Computed values

Crystal & Case & Method & Remark & Isotropic ⁶⁹Ga hyperfine coupling a [MHz] & Axial ⁶⁹Ga hyperfine coupling b (A∥ = a + 2b) [MHz] \\
\hline
GaN (gallium mononitride) & As$_{\mathrm{N}}$–V$_{\mathrm{N}}$, charge 0, spin 1/2, about Cs symmetry, nucleus: Ga with 2 N at 1.96 to 1.97 Å, 1 As at 2.31 Å and 1 Ga at 2.61 Å, 3.15 Å from the atom with the most spin & r²SCAN on HSE06 geometries & the isotropic part lacks core polarization; in a test radical the isotropic part was over 25% off the all-electron value & 1065 & 34.4 \\